Calculated properties

r2SCAN predicts that In2Rh3Y [P-3m1, trigonal] has a mass per unit volume of 9.94 g/cm³, a decomposition energy (negative if stable) of 11 meV/atom, a cohesive energy of the solid of 4.92 eV atom⁻¹ and a DOS at EF of 0.30 per eV per atom.
PBEsol gives CaLa4N4 [I4/m, tetragonal] a G of 50 GPa and an elastic modulus (E) of 125 GPa.
DD-RSH-CAM with spin-orbit coupling predicts that Tl3AgTe2 [P21/c] has a theoretical minimum direct energy gap less the fundamental gap with the dielectric-dependent range-separated hybrid DD-RSH-CAM of 0.08 eV.
r2SCAN gives Ba2Br6Cd [P2_1/c, monoclinic] a theoretical energy band gap of 4.05 eV.
HSE06 predicts that Al10O19Sn2 [Cmc2_1, orthorhombic] has a net magnetization of 0.00 μB per atom.
DD-r²SCANH with spin-orbit coupling predicts that CuK2NbS4 [Fddd, orthorhombic] has a bandgap difference (lowest direct − fundamental, DD-r2SCANH) of 0.19 eV.
r²SCAN+rVV10 gives AuBa [Pnma, orthorhombic] a K0 of 37 GPa.
r2SCAN gives CaGa2Pt [Cmcm, orthorhombic] a ΔHf of -0.85 eV atom⁻¹.
r²SCAN+rVV10 predicts that CoNi2Sc8 [C2/m, monoclinic] has a K0 of 75 GPa.
r²SCAN+rVV10 predicts that the Cs3GeTe3 (010) surface [C2/c, monoclinic] has an ionization potential (IP) of 3.39 eV.
r2SCAN predicts that Ge4Rh3 [Pnma, orthorhombic] has a G of 71 GPa and an elastic modulus (E) of 187 GPa.
r2SCAN predicts that the (10-11) surface of Co3FeS8 [R-3] has an oxygen adsorption energy calculated with the r²SCAN functional of 1.432 eV, a r2SCAN-calculated adsorption energy E_ads for OOH of 3.35 eV and an E_ads(O) − E_ads(OOH) (r²SCAN) of -1.92 eV.